Computed values

When an In atom (bonded to 6 O at 2.09 to 2.38 Å) in amorphous InGaZnO4 (defect-free, quenched sample 5) is calculated with HSE06 on r2SCAN geometries (remark: such values missed their lab check, which had only other elements; a learned potential made the glass), the quadrupole coupling C_Q of ¹¹⁵In is 283 MHz.